Crystal	Space group	Case	Method	Remark	Result
Ge4SeS3	P-1	interstitial Ti, an ordered alloy	r2SCAN+rVV10	the spin is unsure; a lower state may be missing	unpaired electrons (charge +4) 0.0; unpaired electrons (charge +3) 1; unpaired electrons (charge +2) 0.0; unpaired electrons (charge 0) 0.0; unpaired electrons (charge -1) 1; unpaired electrons (charge -2) 2
GaN(10-10):NH₂,H (one NH₂ per top Ga, one H per top N) with 1.0 NH₂ nm⁻² → Cl	-	cell area 0.99 nm²	r2SCAN+rVV10	-	number of broken back bonds in the cell 0
O at the coincidence interface of Mo(110) with N-terminated wurtzite AlN(000-1)	-	most stable site, one solute atom per 0.84 nm², matched at 6:5 surface cells, rotated by 19.5°, AlN strained by 1.4% and -0.6%	r²SCAN	an idealized interface, with no sites tried inside the AlN; a lower, rearranged form isn't counted	Voronoi volume of the O solute 13.0 Å³
reaction 1/2 [ScBr3]2(g) + 4 SiHCl3(g) → ScSi(s) + 3 SiBrCl3(g) + 1/2 H2(g) + 3 HCl(g)	-	-	RPBE//rev-vdW-DF2	this method missed its lab check, putting depositions too far uphill	electronic reaction energy 4.00 eV; reaction free energy with each gas at 1 bar (200 °C) 2.90 eV; reaction free energy with each gas at 1 bar (300 °C) 2.68 eV; reaction free energy with each gas at 1 bar (400 °C) 2.47 eV
bare (110)-oriented tungsten surface	-	I atom (bonded to 3 W of the surface) of reacted HI (split into I (on W) and H (on W)), adsorbate coverage of 0.88 per nm²	PBEsol ΔSCF on r2SCAN+rVV10 geometries	not checked against measurements; other products may be lower	core-level I 3d5/2 binding-energy shift (relative to I bonded to H in gaseous HI, after adding the adsorbate-free surface's work function) -2.32 eV
Hf(N(CH3)2)3(NH2)Cp adsorbed on Hf/N-terminated HfN(100)	-	-	RPBE//rev-vdW-DF2	the same calculation in rev-vdW-DF2 missed its lab check	formation energy (against Hf(s), CH4(g), NH3(g) and H2(g)) 11.06 eV
interstitial In near the interface of amorphous SiO2 on amorphous InGaZnO4 (model 2)	-	3.7 Å into the amorphous SiO2 from interface 2, bonded to 4 O at charge +3, bonded to 1 O at charge +1	HSE	one site in one model; a metastable level; includes a wider rearrangement of the stack; not converged with the cell's size; this method missed its lab check; includes rebonding	vertical level above valence band of amorphous InGaZnO4 (charge +1 to +2) 0.12 eV; relaxation energy after the vertical transition (charge +1 to +2) 1.92 eV; mass-weighted displacement ΔQ between the charge states (+2/+1) 19.0 amu^½ Å
amorphous Si₂N₂O with NH₂, OH and NH surface densities of 1.7, 3.4 and 3.4 nm⁻², respectively	-	etch step (*N)(*O)2Si(NH2) + HF(g) → (*N)(*O)2SiF + NH3(g) (HF replacing NH2, with a neighbouring group of the surface as the proton's relay), Si site with initial bond lengths Si-O 1.63, 1.64 Å and Si-N 1.71, 1.72 Å, breaking the 1.71 Å bond, 1.18 nm² cell	r2SCAN+rVV10	not checked against measurements; its edge-sharing tetrahedra may be unusually reactive; one patch of a glass that a learned potential made; one site of one small amorphous model; the surface is metastable, as it has a lower form	reaction energy (from the separated reactants to the separated products) -0.91 eV; reaction energy (from the separated reactants to the adsorbed products, before desorption) -1.29 eV; desorption energy of the gaseous product 0.38 eV